First-principles data

formula  system  method  remark  result
SiO2 on Si(111)  Si atom (bonded to 1 H at 1.50 Å, 1 O at 1.75 Å and 3 Si at 2.35 to 2.54 Å; bonded to the added H; 0.4 Å into the Si from the interface) at interstitial H (charge -1; 0.6 Å into the amorphous SiO2 from the interface) in a stack  PBEsol ΔSCF on HSE06 geometries  atoms' shifts narrowly missed their lab check; one small model of the interface; the frozen core made Si's shifts 12% too large in test molecules  defect-induced shift in the Si 2p binding energy of the same atom -0.82 eV; Si 2p core-level shift in the initial-state approximation, with respect to the same atom in the absence of the defect -0.83 eV; screening part of the defect-induced Si 2p core-level shift (same atom, with vs. without the defect) 0.01 eV
Si  nearest-neighbor Li$_{\mathrm{i}}$–O$_{\mathrm{i}}$ pair, charge +1, atom: Si with 1 O at 1.65 Å, 3 Si at 2.32 to 2.36 Å and 1 Li at 2.55 Å, 1.7 Å from the defect  HSE06 ΔSCF on r²SCAN geometries  such values missed their lab check; one k-point can split like atoms by about 0.3 eV; the frozen core may make Si's shifts 10 to 20% too large  Si 2p core-level shift relative to the perfect crystal 1.11 eV